DFT results

formula & case & theory & Si-O distance (bond to the leaving group) [Å] & magnitude of the imaginary frequency [cm-1] & Si-O distance (forming bond) [Å] & angle between the forming bond and the bond to the leaving group [degrees] \\
\hline
first transition state in the aqueous cleavage of the Si-O bond of Si(NH2)2(OH)-OSiH3 (a cluster model of silicon oxynitride) by OH⁻ & 3 further explicit waters, etchant at 1 mol/L, associative path; at this point: Si-O forms and H transfer & B3LYP-D4/C-PCM & 1.723 & 212 & 2.101 & 179 \\